DFT results

Task: estimate the HSE06 result for a (100)-oriented tetragonal NbVO5 surface (#129) (6.8 Å film).
Answer: theoretical energy gap 4.07 eV

Task: estimate the HSE06 result for a (11-20)-oriented hexagonal Ti4InSnC2 surface (#187) (7.8 Å film).
Answer: theoretical energy gap 0.00 eV

Task: estimate the HSE06@PBE result for trigonal Al2GaB3N6 (#157).
Answer: theoretical energy gap 5.35 eV

Q: What does PBEsol give for the (100) surface of TaW4 (I4/m) (7.1 Å film)?
A: The theoretical energy gap is 0.00 eV.

Task: estimate the WC result for monoclinic LaY5As3P3 (#8).
Answer: theoretical energy gap 0.00 eV

Q: What does HSE06 give for a (101) slab of Y3Rh2Sn (about 10 Å thick (on the ordered crystal's own axes), with Pt for the outermost Rh)?
A: The theoretical energy gap is 0.00 eV.

Task: estimate the HSE03 result for a (110)-oriented cubic AgInBi surface (#216) (4.8 Å film).
Answer: theoretical energy gap 0.00 eV

Task: estimate the r²SCAN+SOC result for tetragonal TaPt4 (#87).
Answer: theoretical energy gap 0.00 eV

Task: estimate the r²SCAN result for orthorhombic SrAuP (#36).
Answer: theoretical energy gap 0.34 eV

Task: estimate the HSE06 result for a (10-10)-oriented hexagonal MgAu2Ga surface (#194) (11.4 Å film).
Answer: theoretical energy gap 0.00 eV

Task: estimate the HSE06 result for the (11-20) surface of MgHf2C (R-3m) (8.1 Å film).
Answer: theoretical energy gap 0.00 eV

Q: What does HSE06 give for a (100)-oriented tetragonal W2RuPt surface (#139) (7.8 Å film)?
A: The theoretical energy gap is 0.00 eV.

Q: What does HSE06 give for a (100)-oriented monoclinic In5GaP6 surface (#5) (6.2 Å film)?
A: The theoretical energy gap is 1.35 eV.

Q: What does r²SCAN give for a (010)-oriented orthorhombic Mg2Pt3Al surface (#65) (12.3 Å film)?
A: The theoretical energy gap is 0.00 eV.

Task: estimate the r²SCAN result for a (001)-oriented orthorhombic BaIrP surface (#64) (11.5 Å film).
Answer: theoretical energy gap 0.00 eV

Q: What does HSE06 give for a (001)-oriented monoclinic Y3Zn2Si4 surface (#12) (15.7 Å film)?
A: The theoretical energy gap is 0.00 eV.

Task: estimate the PBEsol+DMFT result for orthorhombic CoPTe (#31).
Answer: theoretical energy gap 0.00 eV

Q: What does LDA give for a (010)-oriented orthorhombic Hg3Zn2Te5 surface (#44) (11.2 Å film)?
A: The theoretical energy gap is 0.67 eV.

Task: estimate the HSE06 result for monoclinic Cs4Li4SeS3 (#8).
Answer: theoretical energy gap 3.06 eV

Task: estimate the HSE06 result for the (110) surface of Hf3CuC (Cmcm) (12.6 Å film).
Answer: theoretical energy gap 0.00 eV

Q: What does HSE06 give for tetragonal ZrNi2In5 (#139)?
A: The theoretical energy gap is 0.00 eV.

Q: What does HISS give for the (001) surface of RbAu2AsS4 (I222) (8.6 Å film)?
A: The theoretical energy gap is 3.30 eV.

Q: What does HISS give for a (010)-oriented orthorhombic Sc2BiSbO8 surface (#65) (3.5 Å film)?
A: The theoretical energy gap is 3.15 eV.

Task: estimate the HSE06 result for the (001) surface of BaAg2GeS4 (I222) (8.0 Å film).
Answer: theoretical energy gap 2.81 eV
When bulk BaAg2GeS4 (tetragonal, I-42m) is measured, the band gap is 2.12 eV.